Compound & System & Functional & O restoring force (t = 5.06 fs) [eV/Å] & O restoring force (t = 9.69 fs) [eV/Å] & O restoring force (t = 14.81 fs) [eV/Å] & O restoring force (t = 20.61 fs) [eV/Å] & O restoring force (t = 27.19 fs) [eV/Å] & O restoring force (t = 35.82 fs) [eV/Å] \\
\hline
bare (100)-oriented MgO surface & recoil ejection of O from the surface, kick 25° from the outward normal at a random open azimuth to the O atom, which has 5 O-Mg bonds to the surface and is outermost, 1.41 nm² cell at 0 K, one trajectory after a recoil of 13.17 eV & r²SCAN molecular dynamics & 2.39 & 3.39 & 3.92 & 2.93 & 2.20 & 1.60 \\